Calculated properties

Crystal, Symmetry, Case, Theory, Remark, Result, experiment
3R-NbS₂, -, -, GFN1-xTB (tight binding), doubtful: it relaxed to a cell whose proportions differ from the given one's by over 8%, volume per atom 15.9 Å³/atom, -
ReO3-type ScF₃, -, uniaxial [110] strain of -1%, GW (G0W0 from LDA), -, theoretical band gap 11.18 eV, -
B2 CoAl, Pm-3m, -, SevenNet-0 (machine-learned potential), -, G_H 74.88 GPa; E_VRH 198.9 GPa; c11 251.2 GPa; c12 163.8 GPa; c44 107.4 GPa; ν_H 0.328, Young's modulus 294 GPa (B2)
orthorhombic Zn₂MgSSe₂, "Imm2, #44", -, r²SCAN, -, "G_H 26.07 GPa; E_VRH 68.75 GPa; ν_H 0.319; polycrystalline longitudinal elastic wave velocity v_l 4.828 km/s; speed of sound (shear waves, polycrystal) 2.491 km/s", -